DFT results

r2SCAN+rVV10 gives Ca₃PBr₃ (space group #214) an elastic constant C11 of 66.4 GPa, an elastic constant C12 of 9.7 GPa and an elastic constant C44 of 15.4 GPa.

r2SCAN gives LuAgO₂ (space group #194) an energy separation between the two highest valence bands of 0.00 eV.

r2SCAN predicts that GaCrRhO₆ (space group #102) has a calculated bandgap of 0.00 eV.

r2SCAN predicts that UReC₂ (space group #62) has a U 6d orbital occupancy per atom of 2.7, a U 5f orbital occupancy per atom of 2.8, a centroid of the occupied U 5f PDOS (EF = 0) of -1.36 eV, a Re 5d orbital occupancy per atom of 5.3, a centroid of the occupied Re 5d PDOS (EF = 0) of -4.05 eV and a C 2p orbital occupancy per atom of 3.0.

r2SCAN gives Pd₄Au₅Zn₂ (space group #10) a plasma frequency of 6.23 eV, a root-mean-square Fermi velocity of 9.26 ×10⁵ m/s, a ρλ of 12.0 ×10⁻¹⁶ Ω m², a minimum plasma energy ħω_p of 5.79 eV, a ħω_p (max) of 6.84 eV and a figure of merit ρλ along the optimal transport axis of 9.71 ×10⁻¹⁶ Ω m².

GW (G0W0 from r2SCAN) gives InPO₄·H₂O (space group #2) a calculated bandgap of 6.87 eV.

r2SCAN+rVV10 predicts that Ba₂NiPd (space group #160) has a real permittivity ε′ at 633 nm of 1.7 and an imaginary dielectric function ε2(633 nm) of 13.

r2SCAN shifted to the HSE06 gap gives RbNi(CN)₂Cl (space group #139) a long-wavelength limit of the optical refractive index n∞ of 1.73, an ε∞ of 2.98, a RI at 589 nm of 1.76, a birefringence Δn at long wavelengths of 0.040, a birefringence at 589 nm of 0.011 and an Abbe no. of 26.

r2SCAN+rVV10 gives BaAl₄Te₇ (space group #31) an n-type DOS effective mass of 0.69 m0, a Nc at 300 K of 1.4e+19 cm^-3, a ΔE to next CB of 0.50 eV, a valence-band hole effective mass of 1.4 m0, an effective hole mass for density of states calculations of 3.3 m0 and an effective density of states in the valence band at 300 K of 1.5e+20 cm^-3.

r2SCAN gives Sr₃Ag₇In₂ (space group #166) a plasma frequency of 3.38 eV, a root-mean-square Fermi velocity of 4.44 ×10⁵ m/s, a ρλ of 22.2 ×10⁻¹⁶ Ω m², a minimum plasma energy ħω_p of 3.30 eV, a ħω_p (max) of 3.53 eV and a figure of merit ρλ along the optimal transport axis of 21.7 ×10⁻¹⁶ Ω m².

r2SCAN gives Hf₂TiRh (space group #123) a shear modulus of 62.8 GPa, a Young's modulus of 164 GPa, a Poisson's ratio of 0.31, a ρ of 11.4 g/cc, a bulk modulus of elasticity of 143 GPa and an AU of 0.04.

r2SCAN gives Zr₃Co₂Ru (space group #65) a DOS at the Fermi level of 0.51 per eV per atom.

r2SCAN predicts that Mg₈PtSi₂ (space group #12) has a real permittivity ε′ at 633 nm of 4.8 and an imaginary dielectric function ε2(633 nm) of 30.

r2SCAN gives Y₂O₂Se (yttrium oxyselenide) (space group #139) an avg. Bader vol. (Y) of 13.7 Å^3, an avg. Bader vol. (O) of 12.8 Å^3 and an avg. Bader vol. (Se) of 35.0 Å^3.

r2SCAN+rVV10 predicts that Tl₅PuSe₄ (space group #12) has a mean Bader effective charge QB of Tl of 0.46 e, a mean Bader effective charge QB of Pu of 1.72 e and a mean Bader effective charge QB of Se of -1.00 e.

r2SCAN+rVV10 predicts that Sr₄SnTe₅ (space group #79) has a mean Bader effective charge QB of Sr of 1.48 e, a mean Bader effective charge QB of Sn of 0.76 e and a mean Bader effective charge QB of Te of -1.33 e.